Simulation summary

| Crystal | Symmetry | Case | Theory | Result |
|---|---|---|---|---|
| InSbS3 | C2/m | biaxial ε_∥ = -1%, (100) plane | DD-RSH-CAM | calculated minimum direct band gap 2.096 eV |
| Mo2CuRh | I4/mmm | - | DFT (LDA) | average volume per atom 13.6 A^3/atom |
| Pb6S3SeTe2 | C2/m | - | DFT-HSE06 | unit cell dimension a 14.49 Å; length of lattice vector b 4.370 Å; unit cell dimension c 12.37 Å; density ρ 7.838 g/cm3; mean distance to the closest neighbouring atom 3.029 Å; conventional unit cell angle β 115.2 ° |
| MgScPtZn | F-43m | - | DFT (LDA) | N(E) within ~0.2 eV of E_F 0.519 states/eV per atom; average electron speed at the Fermi level 6.115 10⁵ m/s; Hill shear modulus 44.19 GPa; isotropic Young's modulus in the Voigt–Reuss–Hill (VRH) scheme 117.7 GPa; elastic stiffness coefficient c11 144.6 GPa; elastic stiffness coefficient c12 102.5 GPa |